Calculated properties

We ran r2SCAN on MgZn₂Se₃ (No. 9) and found that its mass per unit volume is 4.55 g/cm^3, its energy relative to competing phases is 12 meV/atom and its crystal binding energy relative to isolated atoms is 3.08 eV/atom. When Ti₂V₂Ru (No. 139) is calculated with OFR2, the mass per unit volume is 6.96 g/cm^3 and the density of states at the Fermi level is 1.23 per eV per atom. When Pd₈Ge₂As (No. 167) is calculated with r2SCAN, the mass per unit volume is 10.77 g/cm^3, the energy relative to competing phases is 26 meV/atom, the crystal binding energy relative to isolated atoms is 4.36 eV/atom and the density of states at the Fermi level is 0.45 per eV per atom. We ran r2SCAN on BiCd₂SbO₆ (No. 4) and found that its mass per unit volume is 8.12 g/cm^3, its energy relative to competing phases is 3 meV/atom and its crystal binding energy relative to isolated atoms is 3.82 eV/atom. We ran r2SCAN on NbW₄ (No. 87) and found that its mass per unit volume is 16.92 g/cm^3, its energy relative to competing phases is 9 meV/atom, its crystal binding energy relative to isolated atoms is 7.71 eV/atom and its density of states at the Fermi level is 0.36 per eV per atom. When RhBO₃ (No. 167) is calculated with r2SCAN, the mass per unit volume is 5.96 g/cm^3, the energy relative to competing phases is -39 meV/atom and the crystal binding energy relative to isolated atoms is 5.79 eV/atom. We ran rev-vdW-DF2 on GeSiSe₃ (No. 14) and found that its mass per unit volume is 4.26 g/cm^3 and its energy relative to competing phases is 23 meV/atom. We ran r2SCAN+rVV10 on ZnAu₂SnTeS₃ (No. 8) and found that its mass per unit volume is 6.86 g/cm^3, its energy relative to competing phases is 211 meV/atom and its crystal binding energy relative to isolated atoms is 3.31 eV/atom. When TiVMoTe₄ (No. 8) is calculated with r2SCAN, the mass per unit volume is 6.87 g/cm^3, the energy relative to competing phases is 79 meV/atom and the crystal binding energy relative to isolated atoms is 3.96 eV/atom. We ran r2SCAN on Y2Al3Si4 (Cmce) and found that its mass per unit volume is 3.76 g/cm^3, its energy relative to competing phases is 74 meV/atom, its crystal binding energy relative to isolated atoms is 4.57 eV/atom and its density of states at the Fermi level is 0.27 per eV per atom. We ran r2SCAN on BiCd2O2(AsO4) (Cmc21) (no spin) and found that its mass per unit volume is 7.15 g/cm^3 and its crystal binding energy relative to isolated atoms is 3.85 eV/atom. We ran r2SCAN+rVV10 on (H₃O)MgZr₂(HSO₄)(SO₄)₅·3H₂O (No. 1) and found that its mass per unit volume is 2.73 g/cm^3, its energy relative to competing phases is 36 meV/atom and its crystal binding energy relative to isolated atoms is 4.58 eV/atom.